Computed values

DFT (r2SCAN) predicts that an N vacancy near the interface of Al2O3 on Al0.25Ga0.75N(0001) (6.1 Å into the Al0.25Ga0.75N from interface 2, the N face, (000-1), of Al0.25Ga0.75N against Al2O3, at a site bonded to 4 Ga) (remark: one site in one model; the same calculation in HSE06 missed its lab check) has a +1/-1 trap level above the Al₀.₂₅Ga₀.₇₅N valence band edge of 2.73 eV.
TASK predicts that an N-Si2 dangling bond near the polar Al₀.₂₅Ga₀.₇₅N/Si₃N₄ interfaces (4.6 Å into the amorphous Si3N4 from interface 2, the N face, (000-1), of Al0.25Ga0.75N against Si3N4) (remark: one site in one model; one charge is only metastable; the glass itself may hold the carrier; the defect moves or rebonds away from this site; the same calculation in HSE06 missed its lab check) has a +1/0 trap level above the Al₀.₂₅Ga₀.₇₅N valence band edge of 0.35 eV.